At the r2SCAN+D3(BJ) level, BiInSb2S6 (R3m) shows a m_e* of 0.24 m₀.